Formula & Space group & Case & Functional & Remark & Result \\
\hline
orthorhombic NiSiTi & - & pressurized to 6 GPa & SCAN & - & density of electronic states g(E) within roughly 0.4 eV on either side of the Fermi level 0.459 states/eV per atom \\
monoclinic Ge$_{3}$Si$_{5}$W$_{4}$ & Cm & - & revPBE & - & density of electronic states g(E) within roughly 0.4 eV on either side of the Fermi level 0.189 states/eV per atom \\
monoclinic As$_{3}$Nb$_{4}$P$_{5}$Ta$_{4}$ & Pm & - & r2SCAN+rVV10 & - & density of electronic states g(E) within roughly 0.4 eV on either side of the Fermi level 0.200 states/eV per atom \\
trigonal As$_{5}$GaIn$_{5}$N & P3m1 & - & rev-vdW-DF2 & - & density of electronic states g(E) within roughly 0.4 eV on either side of the Fermi level 0.117 states/eV per atom \\
hexagonal N$_{2}$TaZr & P-6 & - & PBE & - & density of electronic states g(E) within roughly 0.4 eV on either side of the Fermi level 0.408 states/eV per atom \\
orthorhombic Nb$_{3}$O$_{8}$V & Cmmm & uniaxial strain ε = -1% along [010] & r2SCAN & not the ground state & density of electronic states g(E) within roughly 0.4 eV on either side of the Fermi level 0.287 states/eV per atom; spin polarization P close to the Fermi level 62.72 %; strain energy 1.447 meV atom⁻¹; axial stress under uniaxial loading (tensile positive) -4.006 GPa \\
Ta2NbWCo12 & I4/mmm & +1.6% biaxial strain in the (001) plane, other dimensions held & rev-vdW-DF2 & - & density of electronic states g(E) within roughly 0.4 eV on either side of the Fermi level 1.010 states/eV per atom \\
orthorhombic BiZn & Pbca & - & PBEsol & - & density of electronic states g(E) within roughly 0.4 eV on either side of the Fermi level 0.151 states/eV per atom \\
Ga2Al4N3Sb3 & P3m1 & at 1 GPa & r2SCAN+rVV10 & - & density of electronic states g(E) within roughly 0.4 eV on either side of the Fermi level 0.263 states/eV per atom \\
tetragonal Co$_{11}$Ti$_{5}$ & P4mm & - & AM05 & - & density of electronic states g(E) within roughly 0.4 eV on either side of the Fermi level 1.221 states/eV per atom; spin polarization P close to the Fermi level -22.45 %; largest single-site spin moment (m$_{max}$) 0.880 Bohr magnetons \\
monoclinic NbS$_{4}$Se$_{4}$W$_{3}$ & Pm & +1.5% axial strain along [010] at fixed cross-section & PBE+D3(BJ) & - & density of electronic states g(E) within roughly 0.4 eV on either side of the Fermi level 0.249 states/eV per atom; strain energy 2.552 meV atom⁻¹; axial stress under uniaxial loading (tensile positive) 2.958 GPa \\
monoclinic AsIW & Pm & -4.5% equibiaxial strain in (001), other strain components zero & r2SCAN+rVV10 & - & density of electronic states g(E) within roughly 0.4 eV on either side of the Fermi level 0.440 states/eV per atom \\
trigonal Au$_{3}$BiCu$_{3}$Sn$_{5}$ & P3m1 & under biaxial strain of +1.6% in the (0001) plane & LDA & - & density of electronic states g(E) within roughly 0.4 eV on either side of the Fermi level 0.370 states/eV per atom \\
hexagonal Mn$_{3}$SiW$_{2}$ & P6$_{3}$/mmc & - & AM05 & - & density of electronic states g(E) within roughly 0.4 eV on either side of the Fermi level 1.113 states/eV per atom; spin polarization P close to the Fermi level 30.58 %; largest single-site spin moment (m$_{max}$) 1.145 Bohr magnetons \\
monoclinic BiGeMg$_{10}$ & C2 & +2.4% equibiaxial strain in (001), other strain components zero & PBE & - & density of electronic states g(E) within roughly 0.4 eV on either side of the Fermi level 0.448 states/eV per atom; average of the two in-plane principal stresses (tension taken as positive) 1.903 GPa \\
monoclinic GeNi$_{8}$Si$_{7}$ & Pm & uniaxial strain ε = +3% along [100] & r2SCAN & - & density of electronic states g(E) within roughly 0.4 eV on either side of the Fermi level 0.279 states/eV per atom; axial stress under uniaxial loading (tensile positive) 2.962 GPa \\
trigonal N$_{6}$NbTi$_{2}$W$_{3}$ & P3m1 & - & PBEsol & - & density of electronic states g(E) within roughly 0.4 eV on either side of the Fermi level 0.400 states/eV per atom \\
orthorhombic CaIn$_{10}$Rh$_{2}$Zr & Pmmm & uniaxial strain ε = -2.4% along [001] & WC & - & density of electronic states g(E) within roughly 0.4 eV on either side of the Fermi level 0.416 states/eV per atom \\
orthorhombic HfNb$_{3}$O$_{8}$ & Immm & - & PBE & - & density of electronic states g(E) within roughly 0.4 eV on either side of the Fermi level 0.476 states/eV per atom \\
Nb4RuAlC2 & P-3m1 & +6.75% shear strain between [0001] and [11-20] & PBEsol & - & density of electronic states g(E) within roughly 0.4 eV on either side of the Fermi level 0.466 states/eV per atom \\
Bi2Sr2CaCu2O8 & I4/mmm & - & LDA & doubtful & density of electronic states g(E) within roughly 0.4 eV on either side of the Fermi level 0.171 states/eV per atom \\
monoclinic Cu$_{5}$In$_{3}$O$_{4}$ & C2/m & - & PW91 & - & density of electronic states g(E) within roughly 0.4 eV on either side of the Fermi level 0.095 states/eV per atom \\
Pd2In3Al & Cmmm & - & AM05 & - & density of electronic states g(E) within roughly 0.4 eV on either side of the Fermi level 0.391 states/eV per atom \\
monoclinic CoNi$_{2}$PdSi$_{8}$ & Cm & under biaxial strain of -0.8% in the (001) plane & r2SCAN & - & density of electronic states g(E) within roughly 0.4 eV on either side of the Fermi level 0.188 states/eV per atom; strain energy 1.229 meV atom⁻¹; average of the two in-plane principal stresses (tension taken as positive) -1.725 GPa \\